* CuInO₆Sn₂ in R3, no. 146: MACE-MPA-0 (machine-learned potential) shear modulus (Hill average) 46.02 GPa, Young's modulus (Hill average) 121.5 GPa, elastic constant C11 236.6 GPa, elastic constant C12 121.7 GPa, elastic constant C13 65.12 GPa, elastic constant C33 121.1 GPa
* KLiTa2O6 in Cmmm: SevenNet-0 (machine-learned potential) shear modulus (Hill average) 96.92 GPa, Young's modulus (Hill average) 235.0 GPa, Poisson's ratio (Hill average) 0.212, longitudinal speed of sound in a polycrystal 6.348 km/s, transverse speed of sound in a polycrystal 3.835 km/s, elastic Debye temperature 541.0 K
* Br₂N₂TiZr in Pmm2, no. 25: PET-OMAD-S+D3(BJ) (machine-learned potential) shear modulus (Hill average) 34.43 GPa, Young's modulus (Hill average) 84.21 GPa
* CaGe₂O₆Sr in P4/mmm, no. 123: DFT (PBE) shear modulus (Hill average) 114.8 GPa, Young's modulus (Hill average) 278.3 GPa, elastic constant C11 283.9 GPa, elastic constant C12 101.7 GPa, elastic constant C13 98.15 GPa